Calculated properties

Within revTPSS, the Au_In defect in AsIn (on 1 of 16 sublattice sites) is found to have a calculated energy separation between the highest filled and lowest empty states of 0.000 eV. Within SCAN+rVV10, a neutral Al vacancy in V3Al (Fm-3m) (32-atom cell) (remark: doubtful: the average over energy may be far from the value at the Fermi level itself, and can even change the other way) is found to have a near-Fermi-level density of states (DOS, window half-width ≈ 0.4 eV) of 1.056 states/eV per atom. a Ga6Mg5Zn(0 0 1) slab (No. 71) (6.3 Å slab) was studied in DFT (r2SCAN), where its average nearest-neighbor distance equals 2.849 Å, its vertical distance between the film's topmost and bottommost nuclei equals 4.378 Å and its minimum atomic pair distance r_min equals 2.771 Å. A neutral O interstitial in RbVOBr4 (C2) (28-atom cell, from the pure elements) was studied in r²SCAN+D3(BJ)-ATM, where its ΔEf equals -0.22 eV. A slab model of the (100) surface of Co5Cr (≈7-Å-thick layer, film plane {110} in the underlying cubic frame, outermost Co exchanged for Fe) was studied in DFT (PBEsol) (remark: doubtful), where its work function φ equals 4.29 eV. a vacancy-ordered double perovskite Br6Cs2Sn(1 1 1) slab (18.7 Å slab) was studied in r²SCAN+D3(BJ), where its electron affinity χ equals 4.60 eV. The Cd_Al defect (site 2 of 2) in Al3Ga2P5 (No. 5) (on 1 of 9 sublattice sites) was studied in mBEEF (remark: doubtful: it includes the strain energy of another functional's geometry), where its substitutional energy equals 2.51 eV. Within hybrid DFT (HSE06), Ru2VZn (No. 225) (remark: doubtful: it includes the strain energy of another functional's geometry) is found to have a formation enthalpy of -0.36 eV atom⁻¹. Within DFT (PBEsol), Al3CuRu2 (No. 123) is found to have an elastic stiffness c33 of 316.3 GPa, an elastic stiffness c44 of 106.8 GPa, a VRH Poisson's ratio of 0.261, an isotropic aggregate VP of 6.600 km s⁻¹, a transverse acoustic velocity vT in polycrystalline form of 3.752 km s⁻¹ and a Debye temperature ΘD from the average sound velocity of 526.5 K. Within DFT (PBEsol), the (100) surface of BaMgGa3 (I-4m2) (9.0 Å film) is found to have a work function φ of 3.45 eV. Br12Cs4PbSn3 (No. 87) was studied in DFT (LDA) (remark: doubtful: it includes the strain energy of another functional's geometry), where its formation enthalpy equals -1.61 eV atom⁻¹. The (010) surface of La3FeAu (C2/m) (3.8 Å film) was studied in HISS (remark: doubtful: it includes the strain energy of another functional's geometry), where its E_surf equals 1.00 J m-2.